{"formula": "Nb6MoCr", "sg": "I4/mmm, no. 139", "xc": "SevenNet-0 (machine-learned potential)", "remark": "without LO-TO splitting", "ω_max(Γ) [cm-1]": 182}
{"formula": "ordered In0.8Ga0.2As0.2Sb0.8", "sg": "I-4m2, no. 119", "xc": "PBEsol", "remark": "without LO-TO splitting", "ω_max(Γ) [cm-1]": 206}
{"formula": "AgNbSe3", "sg": "Cmcm", "xc": "PBEsol", "remark": "without LO-TO splitting", "ω_max(Γ) [cm-1]": 269}
{"formula": "MoCoNi2", "sg": "I4/mmm, no. 139", "xc": "EAM (force field)", "remark": "without LO-TO splitting", "ω_max(Γ) [cm-1]": 288}
{"formula": "Ca2ZrO4", "sg": "Pbam, no. 55", "xc": "MACE-MPA-0 (machine-learned potential)", "remark": "without LO-TO splitting", "ω_max(Γ) [cm-1]": 618}
{"formula": "LaYAgZn", "sg": "F-43m, no. 216", "xc": "PBEsol", "remark": "without LO-TO splitting", "ω_max(Γ) [cm-1]": 128}
{"formula": "ZnInF6", "sg": "R-3", "xc": "SevenNet-0 (machine-learned potential)", "remark": "without LO-TO splitting", "ω_max(Γ) [cm-1]": 515}
{"formula": "TaWCo4", "sg": "P-3m1, no. 164", "xc": "PBEsol", "remark": "without LO-TO splitting", "ω_max(Γ) [cm-1]": 400}
{"formula": "Ta2Nb5", "sg": "I4/mmm", "xc": "PBEsol", "remark": "without LO-TO splitting", "ω_max(Γ) [cm-1]": 217}
{"formula": "Co2AgAl3", "sg": "P4/mmm, no. 123", "xc": "PBEsol", "remark": "without LO-TO splitting", "ω_max(Γ) [cm-1]": 374}
{"formula": "HfZrCu3", "sg": "Cmcm, no. 63", "xc": "PET-MAD-S 1.6 (machine-learned potential)", "remark": "without LO-TO splitting", "ω_max(Γ) [cm-1]": 254}
{"formula": "Sc4PdGa3", "sg": "P4/mmm", "xc": "PET-OMat-S (machine-learned potential)", "remark": "without LO-TO splitting", "ω_max(Γ) [cm-1]": 246}